1. β-Si3N4(0001) with 6.0 NH2 and 6.0 NH per nm², after adding 5.3 HCl per nm², one impact of a neutral 25 eV Ar atom, incident along the normal, aimed at a point 0.1 Å from the highest Si atom, on a line that passes 1.22 Å from H 4.1 Å above the top and 0.33 Å from H 3.1 Å above the top, slab at 0 K, depths below the host's highest atom, negative above it: r2SCAN molecular dynamics (remark: the total energy wasn't well conserved; one trajectory, not a mean) ΔPE at 312.3 fs 9.11 eV, ΔPE at 352.5 fs 11.09 eV
2. rearranged form of bare monoclinic HfO2(001), then modified (O replaced by 2 Cl: 0.9 per nm²), recoil ejection of HfCl from the surface, kick along the outward normal to the group HfCl as a whole, which has 4 Hf-O bonds to the surface and whose Hf lies 1.77 Å below the highest atom, 1.06 nm² cell at 0 K, one trajectory after a recoil of 20.65 eV: r2SCAN molecular dynamics (remark: may be off, as the trajectory didn't conserve energy well) ΔPE at 13.51 fs 1.78 eV, ΔPE at 26.5 fs 3.71 eV, ΔPE at 39.99 fs 5.68 eV, ΔPE at 53.78 fs 7.91 eV, ΔPE at 73.38 fs 9.97 eV, ΔPE at 93.4 fs 10.90 eV